DFT results

According to PBEsol, URu3C [Pm-3m] has a bulk modulus of 274 GPa.